| Compound | Space group | Method | Mean atoms-in-molecules (AIM) charge on Ca [e] | Mean atoms-in-molecules (AIM) charge on Pd [e] | Mean atoms-in-molecules (AIM) charge on Cu [e] | Mean atoms-in-molecules (AIM) charge on Zn [e] |
|---|---|---|---|---|---|---|
| CaPdCuZn | R3m | r²SCAN | 1.41 | -1.04 | -0.41 | 0.05 |